Computed values

Task: estimate the r2SCAN result for LiRhS2 in P-3m1.
Answer: magnetization M 0.00 μB/atom

Task: estimate the r2SCAN+rVV10 result for the (102) face of GaKTe₂ in I4̄2d, #122.
Answer: surface energy 0.36 J/m²

Q: What does r2SCAN give for ZrPrN₂ in R3̄m, #166?
A: The shear modulus μ is 129 GPa and the Young's modulus is 318 GPa.

Task: estimate the r2SCAN result for Sc₂MgS₃ in Immm, #71.
Answer: magnetization M 0.00 μB/atom